DFT results

InGaTe₃ in Cc was studied in r2SCAN+rVV10, where its elastic modulus c44 equals 10.4 GPa, its elastic modulus c55 equals 17.2 GPa, its elastic modulus c66 equals 17.3 GPa, its elastic modulus c15 equals 7.6 GPa, its elastic modulus c25 equals -5.0 GPa and its elastic modulus c35 equals 3.7 GPa.
Ca2PdCu3Ge4 in P-4m2 was studied in r2SCAN, where its ρλ along the worst axis equals 20.3 ×10⁻¹⁶ Ω m².